Simulation summary

Sb1 Sc4 Te3 (space group Pmmm) by DFT (PBEsol) -> electronic density of states near the Fermi level (within about 0.4 eV) 0.658 states/eV per atom, energy per atom referenced to the I4/mmm atomic arrangement 2.335 meV atom⁻¹
C6 Mo2 Si3 V1 (space group P3m1) by MACE-MPA-0 (machine-learned potential) -> ΔEf 0.01 eV/atom
O6 Si1 Sn1 Zn2 (space group R3), on the lattice of Zn2SnGeO6 by DFT (PBEsol) (remark: doubtful) -> hole conductivity effective mass (directional harmonic mean) 2.552 m_e
NbSn2S4Se2 (space group P3m1) by vdW-DF2 (remark: doubtful: it includes the strain energy of another functional's geometry) -> ΔEf -0.27 eV/atom
tantalum hemicarbide (space group I4/mcm), on the lattice of Ta2B by DFT (PBEsol) -> electronic density of states near the Fermi level (within about 0.2 eV) 0.454 states/eV per atom
Al3 Mn2 Ni1 (space group P4/mmm) by MACE-MPA-0 (machine-learned potential) -> atomic volume 12.9 Å³ per atom
As1 Ga1 In4 P4 (space group R3m) by PET-OMat-S (machine-learned potential) -> arithmetic mean of the Voigt and Reuss shear moduli 31.33 GPa, aggregate Young's modulus Y (VRH) 79.75 GPa, elastic constant C11 106.1 GPa, elastic constant C12 38.07 GPa, elastic constant C13 30.41 GPa, elastic constant C33 117.0 GPa
Pt2 S8 Sn1 Zr1 (space group C2/m) by DFT (PBEsol) (remark: doubtful) -> hole conductivity effective mass (directional harmonic mean) 0.860 m_e